Ag2 Ge1 Hg1 Se1 Te3 in Cm; r2SCAN+rVV10; bulk modulus 38 GPa
Ge1 La2 Ni4 P3 in P-4m2; DFT (r2SCAN); bulk modulus 136 GPa